| crystal | space group | case | method | remark | result |
|---|---|---|---|---|---|
| ScTl2InCl6 | R3 | -3% [1-100] uniaxial strain | TASK | - | theoretical band gap 3.3 eV |
| RuPdNi2Si8 | P4/mmm | - | r2SCAN | doubtful | density of states within about 0.4 eV of the Fermi level 0.232 states/eV per atom |
| Si2Sb2TeSe5 | P1 | - | rVV10 | - | volume 28 Å³ per atom |
| Sc6InGa2S3 | C2/m | - | r2SCAN+rVV10 | - | formation energy -1.4 eV per atom |
| Ti3GeN4O2 | P1 | - | PBEsol | - | mean electronic relative permittivity 5.504; long-wavelength refractive index (mean over directions) 2.346 |
| LaInAlGe2 | P3m1 | - | PBEsol | - | density of states within about 0.2 eV of the Fermi level 0.397 states/eV per atom; Drude plasma energy (mean over directions) 3.899 eV; Drude plasma energy (in the basal plane) 4.652 eV; Drude plasma energy (along c) 1.521 eV; resistivity times mean free path, ρλ (mean over directions) 21.25 10⁻¹⁶ Ω m²; resistivity times mean free path, ρλ (in the basal plane) 15.33 10⁻¹⁶ Ω m² |
| BeCd2S2Se | Imm2 | - | r2SCAN | - | bulk modulus 67 GPa |
| LiNbOsSn | F-43m | - | WC | - | electron effective mass 0.37 electron masses |
| In5As4Sb | I-4 | - | HSE06 | - | theoretical smallest direct gap 0.310 eV |
| BaHfSb2 | R-3m | - | v2-sregTM | - | density of states within about 0.2 eV of the Fermi level 0.214 states/eV per atom; mean Fermi velocity 5.577 10⁵ m/s |
| Li4TiSnN4 | C2/m | - | PBEsol | - | formation energy -0.7 eV per atom |
| HfZrInN | P-3m1 | - | PBEsol | - | phonon-limited resistivity at 300 K 30 μΩ cm |